First-principles data

At the DFT-r2SCAN level, MgCrO4 in C2/m shows a G of 43 GPa and an elastic modulus (E) of 112 GPa.